Formula, Space group, Functional, Bare Drude plasma energy [eV], Minimum unscreened plasma energy over polarizations [eV], Solar absorptivity of the opaque material [%], T_lum (film thickness 10 nm) [%], Spectral extent of optical hyperbolicity [eV], Interband ε2 averaged over 800–2500 nm
ZrPd9Al2, "P4/mmm, no. 123", DFT-r2SCAN, 3.69, 3.05, 41, 12, 0.00, 34